With DFT (r2SCAN), we obtain for SnIn2ZnO6 (11-20) (R3) (O termination above O and O, from the bulk band edges) an IP of 7.38 eV. Calculations on cubic Laves phase Zn2Hf (110) (a half-occupied layer of Zn termination above HfZn) with DFT (r2SCAN) yield a surface energy per unit area of 1.80 J/m2. With hybrid DFT (HSE06), we obtain for the Hf self-interstitial (Hf_{i}) in polar orthorhombic HfO2 (Pca21) a (+4/+3) transition level above the valence band of 3.63 eV, a (+4/+3) transition level below the conduction band of 2.45 eV, a (+1/0) donor level above the valence band of 4.43 eV and a (+1/0) donor level below the conduction band of 1.66 eV. Calculations on the (100) surface of YbTl (Pm-3m) (ending in Yb over Tl) with DFT (r2SCAN) yield a work function Φ of 2.83 eV. Calculations on C17H13CuN3O6 (C2) with r²SCAN+rVV10 yield an electron affinity of the monolayer of 3.37 eV, a single-layer total magnetization of 1 μB per formula unit, a monolayer thickness excluding van der Waals radii of 9.10 Å, an interlayer distance in the bulk crystal of 4.44 Å and a closest atomic contact between neighboring layers of 1.79 Å. With r²SCAN+rVV10, we obtain for Sn2Cd2As3P (C2) a calculated bandgap energy of 0.18 eV. With DFT (r2SCAN), we obtain for the (102) surface of Mg4(CN2)N2 (Pnma) (ending in N (out of MgCN5) over C (out of MgC), Mg (out of MgC), Mg, MgN, MgCN4 (out of MgCN5) and 2 N) an outward relaxation of surface N atoms relative to the slab center of -1.69 Å. With DFT (r2SCAN), we obtain for a neutral Cu vacancy in chalcopyrite CuInSe2 (I-42d) (Cu-rich) a formation energy E_f of 0.43 eV. Calculations on Mn3Co2O8 (100) (Pmn21) (Mn (out of MnO) termination above O (out of MnO) and O, from the bulk band edges) with hybrid DFT (HSE06) yield an electron affinity (EA) of 3.74 eV. Calculations on a Sn substitutional on In (Sn_{In}) in In2CaS4 (Cccm) (in the growth that favours it most) with r²SCAN with HSE06 band edges yield a defect formation energy of the +1 charge state for EF at the valence band edge of -1.36 eV, a defect formation energy of the 0 charge state for EF at the valence band edge of 0.84 eV and a defect formation energy of the -1 charge state for EF at the valence band edge of 3.10 eV. Calculations on Ir vacancy in CaIr2P2 (P3221) (site 3b at 0.49 0 1/6, in the growth that favours it most) with r²SCAN with HSE06 band edges yield a defect formation energy of the -1 charge state for EF at the valence band edge of 1.84 eV. Calculations on a substitutionally disordered alloy of CoxRh1−xGa (x = 0.233) (Pm-3m) with DFT (r2SCAN) yield a volume per atom of 13.2 A^3/atom.